HfZrNbS<sub>6</sub>, neutral Hf vacancy defect in a sheet, periodic cell with 36 atoms by r2SCAN => density of states within about 0.4 eV of the Fermi energy 0.024 states/eV per atom
TiTa<sub>3</sub>Nb<sub>2</sub>C<sub>3</sub> (space group P3m1), W incorporated on the Ta sublattice (site 1 of 3), 1 out of 12 by r2SCAN => density of states within about 0.4 eV of the Fermi energy 0.425 states/eV per atom
NbWSi<sub>3</sub>C<sub>5</sub> (space group P3m1), neutral Nb vacancy defect, periodic cell with 40 atoms by LDA => density of states within about 0.4 eV of the Fermi energy 0.260 states/eV per atom
TiVMo<sub>6</sub> (space group P4/mmm) by LDA => density of states within about 0.4 eV of the Fermi energy 0.658 states/eV per atom
Sc<sub>5</sub>SbBi<sub>4</sub> (space group Immm), neutral Bi self-interstitial, periodic cell with 30 atoms by PBEsol => density of states within about 0.4 eV of the Fermi energy 0.314 states/eV per atom
NbSiC2 (space group Pmn21), neutral C vacancy (next to 3 Nb and 1 Si), 32-atom cell by r²SCAN+rVV10 => density of states within about 0.4 eV of the Fermi energy 0.388 states/eV per atom
Ta<sub>2</sub>AlC MAX phase (space group P6<sub>3</sub>/mmc), Zr incorporated on the Ta sublattice, dopant: Zr, 6.25% by r2SCAN => density of states within about 0.4 eV of the Fermi energy 0.288 states/eV per atom
U<sub>3</sub>Fe<sub>2</sub>PtGa<sub>3</sub> (space group P3) by LDA => density of states within about 0.4 eV of the Fermi energy 1.679 states/eV per atom, spin polarisation near the Fermi level 20.77 %, maximum site-projected spin moment 0.646 Bohr magnetons
VMo<sub>4</sub>Si<sub>10</sub> (space group I4/mmm) by r2SCAN => density of states within about 0.4 eV of the Fermi energy 0.197 states/eV per atom
Mo<sub>4</sub>Pt<sub>3</sub>Ag (space group Cmm2), neutral Ag vacancy defect, periodic cell with 32 atoms by PBEsol => density of states within about 0.4 eV of the Fermi energy 0.700 states/eV per atom
Ni5Cu3In4 (space group P3m1), Pt substituting for Cu (next to 5 In and 9 Ni), 1 in 9 by r²SCAN+rVV10 => density of states within about 0.4 eV of the Fermi energy 0.537 states/eV per atom
alpha-iron disilicide, Sc incorporated on the Fe sublattice, dopant: Sc, 12.5% by PBEsol+SOC => density of states within about 0.4 eV of the Fermi energy 0.492 states/eV per atom, total spin magnetic moment of the cell 2.184 Bohr magnetons, maximum site-projected spin moment 0.364 Bohr magnetons, maximum on-site orbital magnetic moment (absolute value) 0.004 Bohr magnetons
Cr<sub>3</sub>GeC (space group Cmcm), In incorporated on the Ge sublattice, 1 out of 6 by r2SCAN (remark: doubtful) => density of states within about 0.4 eV of the Fermi energy 0.613 states/eV per atom, spin polarisation near the Fermi level 19.12 %, total spin magnetic moment of the cell 21.09 Bohr magnetons, maximum site-projected spin moment 2.552 Bohr magnetons
W4Ge3Si5 (space group Amm2) by rSCAN => density of states within about 0.4 eV of the Fermi energy 0.144 states/eV per atom
LaCuIn<sub>3</sub> (space group Fmm2) by PBEsol => density of states within about 0.4 eV of the Fermi energy 0.354 states/eV per atom, Hill shear modulus 30.69 GPa, Young's modulus (Voigt–Reuss–Hill average) 80.58 GPa, Poisson's ratio (Hill) 0.313, polycrystalline longitudinal elastic wave velocity v<sub>l</sub> 3.794 km s⁻¹, S-wave velocity of the polycrystalline material 1.981 km s⁻¹
VPd4Ni3Ge4 (space group Amm2) by r2SCAN => density of states within about 0.4 eV of the Fermi energy 0.444 states/eV per atom, spin polarisation near the Fermi level -8.30 %, maximum site-projected spin moment 1.884 Bohr magnetons